According to HSE06 hybrid DFT, In₃GaP₃Sb in No. 8 has a computed minimum direct energy gap of 0.317 eV and a hole effective mass (harmonic mean over directions) of 0.131 m₀.

At the DFT (PBEsol) level, Cs2PtH4 in I4/mmm shows a frequency of the lowest Γ-point optical mode (negative values denote imaginary frequencies) of 34.10 cm^-1, an ε_∞ (isotropic average) of 3.029, a long-wavelength index of refraction (isotropic average) of 1.740 and a birefringence (n_e − n_o) of -0.034.

According to rev-vdW-DF2, AuGeTe4 in C2/m (+1.2% biaxial strain in the (010) plane) has a computed E_g of 0.00 eV.

According to PET-MAD-S 1.6 (machine-learned potential), K₄Cu₄Se₃S in No. 44 has a volume of 23.6 Å³ per atom.

According to r2SCAN meta-GGA, CuAl in No. 221 ((001) in-plane biaxial strain of +2.4%, no out-of-plane cell relaxation) has an average nearest-neighbor distance of 2.602 angstrom, a minimum distance from Cu to its nearest neighbors of 2.602 angstrom and a longest Cu–X distance (X = first-shell neighbor) of 2.602 angstrom.

According to HSE06 hybrid DFT, Cs₂LiIrCl₆ in No. 225 has a volume of 26.4 Å³ per atom.

At the DFT (PBEsol) level, HfZrGeN in No. 187 (remark: without LO-TO splitting) shows a highest-frequency Γ mode without LO–TO splitting of 539 cm^-1.

At the vdW-DF-cx level, SiHF3 in Cmc21 (at 6 GPa) shows a frequency of the lowest Γ-point optical mode (negative values denote imaginary frequencies) of 97.54 cm^-1.

According to PBEsol+D3(BJ), chalcopyrite CuGaTe₂ in No. 122 (+1.5% uniaxial strain parallel to [110]) has a volume of 26.0 Å³ per atom.

According to r2SCAN meta-GGA, Ag₂Pd₂Al₃ in No. 44 has an average distance from Pd to its 12 nearest neighbors of 2.824 angstrom.

According to PET-OMat-S+D3(BJ) (machine-learned potential), Bi2S2Te in C2/m has a volume of 28.0 Å³ per atom.

At the PBEsol+DMFT level, VMnAl₂ in No. 44 shows a largest local d moment surviving at long times in the paramagnet of 0.041 μ_B and a max. instantaneous d moment of 1.940 μ_B.